First-principles data

Within PBEsol on HSE06 geometries, a barium dopant on a hafnium site neighboring a fluorine dopant on an oxygen site in monoclinic HfO2 (q = 0, S = 1/2, 3-fold coordinated O site with a mean Hf–O distance of 2.08 Å, approximate C1 symmetry) (remark: this charge is never the stable one) is found to have a N↑ − N↓ summed over all Ba atoms of 0.03 electrons, a N↑ − N↓ summed over all F atoms of 0.00 electrons, a N↑ − N↓ summed over all Hf atoms of -0.01 electrons and a N↑ − N↓ summed over all O atoms of 0.99 electrons.